At the DFT-r2SCAN level, Mg-site Li (LiMg) (site 1 of 3) in Mg3Cd3S4Te2 in Cm (1/9 substitution) shows a lattice constant a of 15.80 Å, a lattice constant b of 4.144 Å, a lattice constant c of 10.22 Å, a mean distance from the doped site to its 4 nearest neighbours of 2.573 Å and a change in volume per atom of -0.993 %. According to DFT-r2SCAN, the TaRhP(010) surface in Pnma (7.5 Å thick) has a work function of 4.6 eV. At the DFT-r2SCAN level, P-site Sb (SbP) in FeCoPd2P2 in P-4m2 (1/8 substitution) shows a lattice constant a of 3.646 Å, a lattice constant c of 5.870 Å, a mean distance from the doped site to its 5 nearest neighbours of 2.451 Å and a change in volume per atom of 3.910 %. According to EAM (force field), the (110) surface of Ta5Fe in P4/mmm (9.0 Å film) has a surface energy of 2.1 J/m².